Simulation summary

formula; system; functional; remark; result
α-cristobalite SiO2(101) with 4.9 single silanols per nm²; "N atom (in C10H24MoN3; bonded to C and Mo; accepting an H bond from O; one of 2 alike) of the adsorbed product of the step O-H* + Mo(NtBu)2(NMe2)2 → O-Mo(NtBu)2(NMe2)* + HNMe2, coverage 0.61 per nm²"; r²SCAN ΔSCF on r²SCAN+rVV10 geometries; "not checked against measurements; the product may have lower forms"; "core-level N 1s binding-energy shift (relative to N bonded to C and Mo in gaseous Mo(NtBu)2(NMe2)2) 0.71 eV; initial-state part of the N 1s shift (relative to N bonded to C and Mo in gaseous Mo(NtBu)2(NMe2)2) 1.16 eV; final-state (screening) part of the N 1s shift (relative to N bonded to C and Mo in gaseous Mo(NtBu)2(NMe2)2) -0.45 eV"
β-Si3N4; complex of an interstitial hydrogen atom and a carbon-for-silicon substitution, charge -3, atom: N with 1 C at 1.53 Å and 2 Si at 1.69 to 1.74 Å, 1.5 Å from the defect; r²SCAN ΔSCF; such values missed their lab check; "core-level N 1s binding-energy shift (relative to the same site in the perfect crystal) -1.31 eV; core-level N 1s binding-energy shift (relative to the mean over N's sites in the perfect crystal) -1.61 eV; initial-state part of the N 1s shift (relative to the same site in the perfect crystal) -1.15 eV; final-state (screening) part of the N 1s shift (relative to the same site in the perfect crystal) -0.16 eV"
pristine monoclinic HfO2(-111); "N atom (in H6NSi2; bonded to 2 Si, and to Hf of the surface) of reacted trisilylamine (split into SiH3 (on O) and H6NSi2 (on Hf)), adsorbate coverage of 0.76 per nm²"; HSE06 ΔSCF on r²SCAN+rVV10 geometries; "not checked against measurements; other products may be lower"; core-level N 1s binding-energy shift (relative to N bonded to 3 Si in gaseous SiH3(NSi2H6)) -1.91 eV